Computed values

When orthorhombic TiMoSi$_{2}$(100) surface (#31) (slab thickness = 7.9 Å) is calculated with GGA-PBE, the mean nearest-neighbor separation is 2.445 angstrom, the film thickness measured between the outermost atomic centers is 5.997 angstrom and the shortest interatomic contact is 2.353 angstrom.
We ran GGA-PBE on the (100) surface of Hf5ZrN6 (C2/m) (14.5 Å film) and found that its mean nearest-neighbor separation is 2.220 angstrom, its film thickness measured between the outermost atomic centers is 12.78 angstrom and its shortest interatomic contact is 2.117 angstrom.
We ran r2SCAN+D3(BJ) on a 2D sheet of monoclinic TeSeO$_{6}$ (#5) (1-layer slab) and found that its mean nearest-neighbor separation is 1.834 angstrom, its thickness t measured between outermost atomic centres is 2.103 angstrom and its unit-cell parameter a is 4.958 angstrom.
We ran GGA-PBE on orthorhombic NiAuSn$_{8}$(010) surface (#21) (slab thickness = 5.8 Å) and found that its mean nearest-neighbor separation is 2.721 angstrom, its film thickness measured between the outermost atomic centers is 2.730 angstrom and its shortest interatomic contact is 2.699 angstrom.
We ran PBE+D3(BJ) on a sheet of W2S3Se (Cm) (1 layer) and found that its mean nearest-neighbor separation is 2.429 angstrom, its thickness t measured between outermost atomic centres is 3.311 angstrom, its unit-cell parameter a is 3.189 angstrom and its b-axis length is 5.517 angstrom.
When L11 NiCu(11-20) surface (slab thickness = 8.8 Å) is calculated with GGA-PBE, the mean nearest-neighbor separation is 2.448 angstrom, the film thickness measured between the outermost atomic centers is 7.524 angstrom and the shortest interatomic contact is 2.387 angstrom.
We ran r²SCAN on a sheet of ZrSn2Se5S and found that its mean nearest-neighbor separation is 2.659 angstrom, its thickness t measured between outermost atomic centres is 3.245 angstrom, its unit-cell parameter a is 3.798 angstrom, its b-axis length is 19.93 angstrom, its average distance between S and its 3 nearest neighbours is 2.597 angstrom and its average distance between Se and its 3 nearest neighbours is 2.716 angstrom.
We ran GGA-PBEsol on tetragonal BaAl$_{4}$(100) surface (#139) (slab thickness = 13.6 Å) and found that its mean nearest-neighbor separation is 2.825 angstrom, its film thickness measured between the outermost atomic centers is 11.49 angstrom and its shortest interatomic contact is 2.630 angstrom.